{"compound": "MgSnTe2", "space_group": "R-3m", "method": "HSE12s", "mean atomic volume [Å³ per atom]": 29}
{"compound": "Y3Au2Zn", "space_group": "P4/mmm", "method": "MACE-MPA-0 (machine-learned potential)", "mean atomic volume [Å³ per atom]": 23}